First-principles data

[BEEF-vdW] PdIn2 in Fddd, #70: computed band-gap energy = 0.00 eV
[EAM (force field)] PtNi2Cu3 in P-6m2, #187, (11-20) slab, 6.4 Å film: surface energy = 2.05 J m⁻²